Relaxed structures from a DFT study of N on P's site next to O on P's site in InP (F-43m)

They can include metastable forms, forms that only their symmetry keeps from distorting, and reference structures, such as a clean host or a free molecule. Many lattices were held, and may come from another functional. Learned potentials proposed many of the starting structures, and made any amorphous part.

A supercell with the defect (108 In, 1 N, 1 O and 106 P atoms, charge -1), relaxed in r2SCAN:
216
Lattice="0 0 17.7201 0 17.7203 0 -17.7203 0 0" pbc="T T T"
In -2.952 2.932 0.005
In -14.737 2.982 0.003
In -11.789 5.931 0.001
In -5.896 5.899 0.003
In -0.009 5.916 0.003
In -8.828 8.892 0.005
In -11.82 11.824 0.003
In -14.782 14.769 0.004
In -11.802 17.713 0.003
In -5.744 11.976 0.198
In -0.007 17.705 0.17
In -2.991 14.742 0.619
P -10.3 1.446 1.48
P -4.363 1.385 1.46
P -16.197 1.523 1.507
P -7.349 4.391 1.476
P -1.472 4.423 1.475
P -13.265 4.456 1.488
P -16.275 7.42 1.478
P -10.313 7.408 1.483
P -4.434 7.396 1.471
P -13.328 10.37 1.475
P -7.344 10.378 1.468
P -1.553 10.42 1.474
N -4.507 13.214 1.526
P -10.325 13.286 1.472
P -16.331 13.356 1.457
P -13.294 16.249 1.476
P -7.301 16.168 1.474
O -1.071 16.631 1.709
In -3.165 11.983 2.78
In -5.74 14.555 2.78
In -0.165 14.952 2.771
In -2.769 17.532 2.756
In -11.787 2.938 2.941
In -5.848 2.885 2.928
In -14.784 5.933 2.941
In -8.838 5.887 2.937
In -2.957 5.909 2.931
In -11.835 8.882 2.937
In -0.06 8.922 2.928
In -14.833 11.87 2.928
In -11.809 14.764 2.933
In -8.797 17.661 2.93
In -14.756 0.009 2.977
In -17.715 2.96 2.977
In -5.923 8.868 2.954
In -8.855 11.797 2.954
P -1.539 13.35 4.278
P -4.374 16.181 4.277
P -7.357 1.449 4.412
P -1.491 1.416 4.357
P -13.267 1.483 4.442
P -10.32 4.422 4.426
P -4.416 4.408 4.406
P -16.24 4.451 4.441
P -13.3 7.4 4.426
P -7.381 7.371 4.429
P -1.489 7.398 4.409
P -10.35 10.337 4.429
P -16.272 10.362 4.41
P -4.433 10.386 4.373
P -13.31 13.303 4.406
P -7.338 13.287 4.373
P -16.292 16.233 4.368
P -10.321 16.232 4.411
In -0.066 11.88 5.809
In -5.84 17.654 5.812
In -17.713 0.009 5.871
In -8.833 2.933 5.891
In -2.938 2.905 5.858
In -14.756 2.966 5.909
In -11.813 5.908 5.889
In -5.89 5.886 5.886
In -0.015 5.93 5.899
In -14.789 8.887 5.891
In -8.869 8.85 5.898
In -2.964 8.902 5.861
In -11.834 11.83 5.887
In -5.922 11.8 5.889
In -14.808 14.78 5.863
In -8.819 14.756 5.862
In -2.952 14.772 5.861
In -11.788 17.708 5.901
P -4.423 1.441 7.343
P -4.419 7.391 7.349
P -1.483 10.372 7.342
P -16.279 13.297 7.343
P -4.429 13.292 7.349
P -7.349 16.237 7.343
P -1.476 16.246 7.35
P -16.244 1.478 7.371
P -10.314 1.466 7.383
P -13.282 4.439 7.391
P -7.364 4.415 7.377
P -1.483 4.412 7.352
P -16.257 7.405 7.381
P -10.342 7.379 7.386
P -7.392 10.328 7.377
P -13.307 10.356 7.377
P -10.33 13.301 7.35
P -13.307 16.24 7.354
In -5.883 2.925 8.844
In -2.952 5.899 8.838
In -5.904 8.848 8.844
In -0.024 8.889 8.846
In -14.796 11.837 8.844
In -8.873 11.816 8.843
In -2.962 11.826 8.841
In -11.822 14.768 8.838
In -5.894 14.758 8.841
In -0.017 14.774 8.843
In -8.831 17.696 8.847
In -2.949 17.704 8.844
In -11.805 2.94 8.858
In -0.01 2.948 8.851
In -14.782 5.916 8.856
In -8.848 5.895 8.852
In -11.826 8.872 8.851
In -14.775 17.713 8.852
P -13.296 1.468 10.337
P -7.358 1.454 10.336
P -1.481 1.465 10.335
P -16.253 4.425 10.336
P -10.33 4.423 10.336
P -4.419 4.417 10.338
P -13.298 7.39 10.336
P -7.378 7.378 10.338
P -1.485 7.385 10.332
P -10.342 10.341 10.338
P -4.432 10.336 10.32
P -16.266 10.361 10.335
P -13.304 13.301 10.339
P -7.382 13.285 10.318
P -1.486 13.296 10.33
P -16.256 16.239 10.335
P -10.337 16.235 10.331
P -4.425 16.234 10.331
In -14.78 2.941 11.823
In -8.843 2.936 11.802
In -2.958 2.924 11.836
In -11.815 5.906 11.809
In -5.889 5.912 11.824
In -0.019 5.891 11.823
In -14.784 8.876 11.802
In -8.856 8.864 11.819
In -2.959 8.873 11.819
In -11.809 11.83 11.824
In -5.902 11.817 11.808
In -0.019 11.833 11.832
In -14.796 14.762 11.837
In -8.849 14.758 11.814
In -2.964 14.756 11.828
In -11.829 17.701 11.823
In -5.888 17.701 11.835
In -0.021 17.699 11.83
P -4.403 1.429 13.336
P -16.258 1.462 13.304
P -10.33 1.462 13.282
P -13.294 4.427 13.29
P -7.37 4.417 13.288
P -1.477 4.401 13.32
P -16.258 7.391 13.283
P -10.337 7.382 13.294
P -4.434 7.408 13.317
P -13.304 10.349 13.288
P -7.377 10.342 13.297
P -1.503 10.364 13.307
P -16.292 13.317 13.336
P -10.312 13.284 13.316
P -4.438 13.283 13.3
P -13.318 16.242 13.319
P -7.362 16.215 13.304
P -1.491 16.229 13.313
In -11.806 2.943 14.761
In -5.9 2.928 14.767
In -0.014 2.906 14.818
In -14.779 5.914 14.762
In -8.846 5.901 14.766
In -2.958 5.904 14.776
In -11.819 8.873 14.765
In -5.894 8.909 14.817
In -0.019 8.874 14.758
In -14.792 11.821 14.767
In -8.812 11.824 14.817
In -2.943 11.865 14.827
In -11.814 14.762 14.775
In -5.86 14.778 14.824
In -14.813 17.706 14.818
In -8.847 17.701 14.757
In -0.093 14.742 14.862
In -2.978 17.628 14.862
P -7.367 1.445 16.245
P -13.287 1.473 16.248
P -16.248 4.432 16.248
P -10.329 4.424 16.246
P -4.426 4.414 16.246
P -13.297 7.391 16.246
P -7.376 7.384 16.249
P -1.485 7.392 16.245
P -10.336 10.343 16.249
P -16.275 10.354 16.245
P -13.305 13.293 16.245
P -10.328 16.234 16.245
P -1.47 1.402 16.314
P -4.444 10.411 16.308
P -7.31 13.274 16.308
P -16.313 16.246 16.311
P -1.628 13.393 16.392
P -4.334 16.093 16.383
In -8.84 2.933 17.71
In -14.788 8.88 17.71
In -2.958 8.887 17.714
In -0.062 11.858 17.676
In -8.833 14.762 17.714
In -5.863 17.658 17.675
